Simulation summary

vdW-DF-cx run on cubic intermetallic Sr2AuCu in Fm-3m finished: C44 = 25.48 GPa, VRH Poisson's ratio = 0.278, longitudinal sound speed in the polycrystalline material = 3.262 km/s, transverse elastic wave velocity in the polycrystal = 1.809 km/s, θ_D^el = 202.4 K